CoAg2Ni (Pmm2), at p = 12 GPa by PBE => D(E) averaged from about 0.2 eV below to about 0.2 eV above EF 0.986 states/eV per atom, spin polarization ratio near the Fermi energy -65.40 %, maximum atom-resolved spin moment 1.705 Bohr magnetons
HfN (P63/mmc), +1.6% uniaxial strain along [0001], other dimensions held by PBEsol => D(E) averaged from about 0.2 eV below to about 0.2 eV above EF 0.287 states/eV per atom
1T-hafnium ditelluride (P-3m1) by LDA (VWN) => D(E) averaged from about 0.2 eV below to about 0.2 eV above EF 0.284 states/eV per atom, average electron speed at the Fermi level 4.283 10⁵ m/s
Hf2TiSe6 (P-3m1), +1.6% biaxial strain in the (11-20) plane by LDA (remark: doubtful) => D(E) averaged from about 0.2 eV below to about 0.2 eV above EF 0.163 states/eV per atom
NaCl-type cadmium selenide by TPSS (remark: doubtful) => D(E) averaged from about 0.2 eV below to about 0.2 eV above EF 0.123 states/eV per atom
PtSeTe (P3m1) by rSCAN => D(E) averaged from about 0.2 eV below to about 0.2 eV above EF 0.303 states/eV per atom, average electron speed at the Fermi level 5.458 10⁵ m/s
MgTiCo6C2 (P4/mmm), -1% uniaxial strain parallel to [100] by vdW-DF2 (remark: doubtful: the average over energy may be far from the value at the Fermi level itself, and can even change the other way) => D(E) averaged from about 0.2 eV below to about 0.2 eV above EF 0.432 states/eV per atom
Ga2B2N3As (Pmm2), constrained to the Al2B2N3As lattice by PBE => D(E) averaged from about 0.2 eV below to about 0.2 eV above EF 0.212 states/eV per atom
Ti2HfCN2 (Immm), -0.8% (100) biaxial strain by PBEsol => D(E) averaged from about 0.2 eV below to about 0.2 eV above EF 0.319 states/eV per atom, E_strained − E_unstrained 2.521 meV per atom, half-trace of the in-plane stress tensor (compression negative) -4.855 GPa
AuPb4 (Ccce), constrained to the AuSn4 lattice by TPSS => D(E) averaged from about 0.2 eV below to about 0.2 eV above EF 0.458 states/eV per atom
Ba2BiTaO6 (P4/mmm) by r2SCAN => D(E) averaged from about 0.2 eV below to about 0.2 eV above EF 0.089 states/eV per atom
HfNbTiN3 (P3m1) by PBEsol => D(E) averaged from about 0.2 eV below to about 0.2 eV above EF 0.375 states/eV per atom
MoVS2Se2 (P3m1) by PBEsol => D(E) averaged from about 0.2 eV below to about 0.2 eV above EF 0.439 states/eV per atom, spin polarization ratio near the Fermi energy -21.84 %, maximum atom-resolved spin moment 0.395 Bohr magnetons
PbZnSe2 (R-3m) by LDA => D(E) averaged from about 0.2 eV below to about 0.2 eV above EF 0.072 states/eV per atom, polycrystalline shear modulus in the Voigt-Reuss-Hill approximation 27.55 GPa, E_VRH 73.29 GPa, elastic constant C11 101.9 GPa, elastic constant C12 56.74 GPa, elastic constant C13 54.98 GPa
δ-TaNi3, +1% uniaxial strain parallel to [001] by PBEsol => D(E) averaged from about 0.2 eV below to about 0.2 eV above EF 0.631 states/eV per atom
niobium phosphide (NbP) (P-6m2), +1.5% biaxial (0001) strain at constant perpendicular cell length by PBEsol => D(E) averaged from about 0.2 eV below to about 0.2 eV above EF 0.277 states/eV per atom, average electron speed at the Fermi level 3.119 10⁵ m/s, E_strained − E_unstrained 8.380 meV per atom, half-trace of the in-plane stress tensor (compression negative) 5.645 GPa